Computed values

At the LAK on r²SCAN geometries level, a Zn atom (bonded to 4 O; to 5 O without the defect; 3.38 Å from the defect) at an O vacancy (charge 0; the missing O was bonded to 2 In and 1 Ga; nearest metals In at 2.2 Å, In at 2.3 Å, Ga at 2.9 Å, In at 3.0 Å and Zn at 3.4 Å) in amorphous phase of In-Ga-Zn-O with 2:3:1 cation stoichiometry (remark: such values missed their lab check; a learned potential made the glass; it may ionize in a larger cell) shows a quadrupole coupling C_Q of ⁶⁷Zn of -21.7 MHz.
According to LAK on r²SCAN geometries, a Zn atom (bonded to 5 O at 1.98 to 2.17 Å) in amorphous In-Zn-O with In:Zn = 2:1 (sample 1, generated by quenching, no defect introduced) (remark: such values missed their lab check; a learned potential made the glass) has a quadrupole coupling C_Q of ⁶⁷Zn of 26.5 MHz.
At the HSE06 on r²SCAN geometries level, a Zn atom (bonded to 5 O; to 4 O without the defect; 2.05 Å from the defect) at an O vacancy holding one H (charge -1; as H on metal; the missing O was bonded to 1 Ga and 3 Zn; nearest metals Ga at 1.7 Å, Zn at 2.0 Å, Zn at 2.5 Å, Zn at 2.6 Å and Zn at 3.3 Å) in amorphous phase of In-Ga-Zn-O with 1:1:4 cation stoichiometry (remark: such values missed their lab check; a learned potential made the glass; it may ionize in a larger cell; metals trap two of the electrons, and in HSE06 such forms are almost never as stable as charge +1; includes a lasting rearrangement of the glass) shows a quadrupole coupling C_Q of ⁶⁷Zn of 16.7 MHz.
At the r²SCAN level, a Zn atom (bonded to 6 O; 3.81 Å from the defect) at an O vacancy (charge 0; the missing O was bonded to 2 Ga and 1 Zn; nearest metals Ga at 1.1 Å, Zn at 2.1 Å, Ga at 2.8 Å, Ga at 3.0 Å and Ga at 3.2 Å) in amorphous form of InGaZnO<sub>4</sub> (remark: such values missed their lab check; a learned potential made the glass) shows a quadrupole coupling C_Q of ⁶⁷Zn of 9.4 MHz and a field-gradient asymmetry η of 0.87.
According to LAK on r²SCAN geometries, a Zn atom (bonded to 4 O; 2.60 Å from the defect) at an O vacancy holding one H (charge -1; as H on metal; the missing O was bonded to 1 In and 2 Zn; nearest metals Zn at 1.6 Å, Zn at 1.9 Å, In at 2.0 Å, Zn at 3.0 Å and Zn at 3.1 Å) in amorphous phase of In-Ga-Zn-O with 1:1:2 cation stoichiometry (remark: such values missed their lab check; a learned potential made the glass; it may ionize in a larger cell; metals trap two of the electrons, and in HSE06 such forms are almost never as stable as charge +1) has a quadrupole coupling C_Q of ⁶⁷Zn of 28.3 MHz.
According to r²SCAN, a Zn atom (bonded to 5 O; 3.82 Å from the defect) at interstitial H (charge -1; as H on metal; nearest metals Zn at 1.5 Å, Zn at 1.9 Å, Zn at 2.3 Å, In at 2.7 Å and Zn at 3.3 Å) in amorphous phase of In-Ga-Zn-O with 2:1:2 cation stoichiometry (remark: such values missed their lab check; a learned potential made the glass; usually not the lowest form at this charge; includes a lasting rearrangement of the glass) has a quadrupole coupling C_Q of ⁶⁷Zn of -17.7 MHz and a field-gradient asymmetry η of 0.64.
At the r²SCAN level, a Zn atom (bonded to 5 O; 3.91 Å from the defect) at an O vacancy holding one H (charge +1; as H on metal; the missing O was bonded to 2 In and 2 Zn; nearest metals Zn at 1.7 Å, In at 2.5 Å, In at 2.7 Å, Zn at 2.8 Å and Ga at 3.1 Å) in amorphous In-Ga-Zn oxide (In:Ga:Zn = 5:1:3) (remark: such values missed their lab check; a learned potential made the glass; includes a lasting rearrangement of the glass) shows a quadrupole coupling C_Q of ⁶⁷Zn of -16.6 MHz and a field-gradient asymmetry η of 0.47.
According to LAK on r²SCAN geometries, a Zn atom (bonded to 4 O and 1 H; to 4 O without the defect; 1.86 Å from the defect) at an O vacancy holding two H (charge +2; as one H on metal and a hydroxyl; the missing O was bonded to 2 In and 1 Zn; nearest metals Zn at 1.9 Å, In at 2.0 Å, In at 2.3 Å, In at 3.2 Å and In at 3.4 Å) in amorphous In-Zn-O with In:Zn = 1:1 (remark: such values missed their lab check; a learned potential made the glass) has a quadrupole coupling C_Q of ⁶⁷Zn of 25.0 MHz.
At the HSE06 on r²SCAN geometries level, a Zn atom (bonded to 3 O; to 4 O without the defect; 2.98 Å from the defect) at interstitial H (charge -1; as a hydroxyl; nearest metals In at 2.3 Å, Zn at 2.4 Å, Zn at 2.6 Å, In at 2.7 Å and Zn at 2.7 Å) in amorphous In-Zn-O with In:Zn = 1:3 (remark: such values missed their lab check; a learned potential made the glass; it may ionize in a larger cell; metals trap two of the electrons, and in HSE06 such forms are almost never as stable as charge +1) shows a quadrupole coupling C_Q of ⁶⁷Zn of 20.6 MHz.
At the HSE06 on r²SCAN geometries level, a Zn atom (bonded to 4 O at 1.91 to 2.10 Å) (the higher in coupling of 2 such) in amorphous phase of In-Ga-Zn-O with 5:1:6 cation stoichiometry (sample 3, generated by quenching, no defect introduced) (remark: such values missed their lab check; a learned potential made the glass) shows a quadrupole coupling C_Q of ⁶⁷Zn of 26.2 MHz.
According to LAK on r²SCAN geometries, a Zn atom (bonded to 4 O; to 5 O without the defect; 2.61 Å from the defect) at interstitial H (charge -1; as a hydroxyl; nearest metals Ga at 2.2 Å, Ga at 2.4 Å, Zn at 2.4 Å, Zn at 2.6 Å and Zn at 2.7 Å) in amorphous Ga-Zn-O with Ga:Zn = 1:1 (remark: such values missed their lab check; a learned potential made the glass; metals trap two of the electrons, and in HSE06 such forms are almost never as stable as charge +1; includes a lasting rearrangement of the glass) has a quadrupole coupling C_Q of ⁶⁷Zn of 15.7 MHz.
According to LAK on r²SCAN geometries, a Zn atom (bonded to 4 O; 3.13 Å from the defect) at interstitial H (charge +1; as a hydroxyl; nearest metals Zn at 2.3 Å, Ga at 2.4 Å, Ga at 2.8 Å, Zn at 3.0 Å and Zn at 3.1 Å) in amorphous Ga-Zn-O with Ga:Zn = 1:2 (remark: such values missed their lab check; a learned potential made the glass; includes a lasting rearrangement of the glass) has a quadrupole coupling C_Q of ⁶⁷Zn of -23.1 MHz.